First-principles data

a mean-field microkinetic model on r2SCAN+rVV10//rev-vdW-DF2 (worse than guessing on published processes) run on thermal ALD of CoAl on Al/Co-terminated CoAl(110) from CoCp(CO)2, then Al(N(CH3)2)3, then H2, doses: 10 Pa for 2 s then 100 Pa for 10 s then 100 Pa for 10 s, with 5 s purges (remark: this model missed its lab check; the model has no sink for the precursor's carbon, so any that stays limits growth; the slab's lower magnetic state isn't used; no growth of CoAl, with solid AlN favoured; that may be false, as this functional puts deposition too far uphill) finished: net number of Al atoms deposited per unit area per cycle at 100 °C = 0.00 atoms/nm², net number of Co atoms deposited per unit area per cycle at 100 °C = 0.00 atoms/nm²